Computed values

* Ga5AlAs6 (P3m1), neutral Ga vacancy (site 1 of 5), 48-atom cell: DFT-PBEsol (remark: doubtful: the moment doesn't fit the electron count, so bands are partly filled on this k-mesh) net magnetic moment of the simulation cell (spin only) 0.593 Bohr magnetons, highest spin moment of any atom 0.067 Bohr magnetons
* beta-AlNi, substitutional gallium on the aluminum site (GaAl), 1 in 16: MACE-MPA-0 (machine-learned potential) ΔE$_{sub}$ 0.6 eV